Computed values

Calculations on molybdenum thermal ALD on the Mo(110) surface by alternating MoO<sub>2</sub>Br<sub>2</sub> and CH<sub>3</sub>OH pulses (doses: 10 Pa for 2 s then 100 Pa for 10 s, with 5 s purges) with a mean-field microkinetic model on RPBE//rev-vdW-DF2 (worse than guessing on published processes) (remark: this model missed its lab check; saturation is unsure, as dense layers rebuild the surface; no growth of Mo; that may be false, as this functional puts deposition too far uphill) yield a net Mo gain per ALD cycle at a substrate temperature of 100 °C of 0.00 atoms/nm², a net Mo gain per ALD cycle at a substrate temperature of 200 °C of 0.00 atoms/nm², a net Mo gain per ALD cycle at a substrate temperature of 300 °C of 0.00 atoms/nm² and a net Mo gain per ALD cycle at a substrate temperature of 400 °C of 0.00 atoms/nm².